First-principles data

CoO<sub>2</sub>Pd delafossite, substitutional Ga impurity at the Pd site, substitution level 1/7 by GGA-PBEsol => DOS near E<sub>F</sub> (about ±0.4 eV) 0.284 states/eV per atom